DFT results

Within DFT (LDA), cubic Ta2Co6B in No. 225 (FM state) (remark: doubtful: differences from other cells or methods may come from unequal k-meshes, smearings or other settings) is found to have a maximum local spin moment of 0.000 μB.

Within DFT (LDA), Fe3N2 in R-3c (spins 120° order) is found to have a magnetization M of 0.00 μB/atom.

Within TM, orthorhombic Ag5Cu2Au in No. 25 is found to have a N(E) within ~0.4 eV of E_F of 0.283 states/eV per atom.

tetragonal Na2InBS4 in No. 82 was studied in hybrid DFT (HSE06), where its theoretical minimum direct band gap equals 3.691 eV.

Within hybrid DFT (HSE06), rhombohedral BaGa2GeO6 in No. 148 is found to have an electron effective mass of 0.38 m0.

CsCl-type TiIr (at 4 gigapascals) was studied in DFT (r2SCAN) (remark: doubtful: two programs disagree under PBEsol), where its index of refraction at 589 nm equals 3.597 and its imaginary refractive index (193 nm) equals 2.597.

monoclinic Ni2GaSnAl in No. 11 was studied in SevenNet-l3i5 (machine-learned potential), where its shear modulus (VRH average) equals 31.32 GPa, its aggregate Young's modulus Y (VRH) equals 86.27 GPa, its highest Γ-point phonon frequency of the simulation cell equals 290.0 cm-1, its configurational energy (P2/m ordering taken as zero) equals 0.071 meV atom⁻¹, its Poisson's ratio (Voigt–Reuss–Hill average) equals 0.377 and its polycrystalline longitudinal sound velocity equals 4.699 km s⁻¹.

Within PET-OMat-S (machine-learned potential), Sr2NiI in P21/m is found to have a bulk modulus B of 19 GPa.

Within DFT (r2SCAN), tetragonal Ti5Cr3 in No. 123 (in the unit cell of V5Cr3) is found to have a N(E) within ~0.2 eV of E_F of 1.446 states/eV per atom.

Within MACE-MPA-0 (machine-learned potential), monoclinic Ge2PN3 in No. 4 is found to have a mean atomic volume of 13.4 Å³ per atom.

infinite-layer SrCuO2 in P4/mmm (-3.6% biaxial strain in the (100) plane) was studied in vdW-DF, where its mean atomic volume equals 13.6 Å³ per atom.

Within HLE16, rhombohedral Ga2B2N3P in No. 160 is found to have a hole effective mass m_h* harmonically averaged over directions of 0.406 m0.

tetragonal Sc2FeAlC in No. 123 was studied in hybrid DFT (HSE06), where its lowest optical phonon frequency at Γ (imaginary shown as negative) equals 95.88 cm-1.

tetragonal LaScOSe2 in No. 129 was studied in hybrid DFT (HSE06), where its lowest photon energy hν with α ≥ 10 μm⁻¹ equals 2.837 eV, its 589 nm reflectivity equals 23.38 %, its index of refraction at 589 nm equals 2.872, its imaginary refractive index (589 nm) equals 0.034, its index of refraction at 193 nm equals 2.142 and its imaginary refractive index (193 nm) equals 1.383.

Within hybrid DFT (HSE06), RuRhCo2Al4 in I4/mmm (+1.5% biaxial strain in the (001) plane) is found to have a N(E) within ~0.2 eV of E_F of 0.163 states/eV per atom, an E_strained − E_unstrained of 7.451 meV atom⁻¹ and a direction-averaged in-plane stress σ_ip (positive for tension) of 6.225 GPa.

Within DFT (r2SCAN), cubic Zr4C in No. 221 is found to have a bulk modulus B of 129 GPa.

Within PET-OMat-S+D3(BJ) (machine-learned potential), rhombohedral In4BNP4 in No. 160 (ε_[0001] = -2.4%, uniaxial) is found to have an E_strained − E_unstrained of 5.549 meV atom⁻¹ and a uniaxial stress (+ tensile, − compressive) of -3.592 GPa.

Within MACE-MPA-0 (machine-learned potential), hexagonal U2Co3Si in No. 194 (+1.2% biaxial strain parallel to (0001)) is found to have an E_strained − E_unstrained of 3.896 meV atom⁻¹ and a direction-averaged in-plane stress σ_ip (positive for tension) of 3.696 GPa.

zinc-blende Si0.5Ge0.5 was studied in PET-OMat-S (machine-learned potential), where its configurational energy (P4322 ordering taken as zero) equals 6.342 meV atom⁻¹.

trigonal In7GaSe4S4 in No. 156 was studied in PET-MAD-S 1.6+D3(BJ) (machine-learned potential), where its bulk modulus B equals 32 GPa.

Within DFT-PBEsol, rhombohedral PdIr3GeSi3 in No. 146 is found to have a mean atomic volume of 13.6 Å³ per atom.

monoclinic Ni3Pd2CuSn2 in No. 6 was studied in OFR2, where its N(E) within ~0.2 eV of E_F equals 0.528 states/eV per atom.

monoclinic MgCd2Te3 in No. 5 ([100]–[010] shear strain: +4.5%) was studied in DFT (r2SCAN), where its electron effective mass equals 0.10 m0.

cubic SrMn7O12 (-2% biaxial strain parallel to (001)) was studied in DFT (r2SCAN), where its mean atomic volume equals 9.9 Å³ per atom.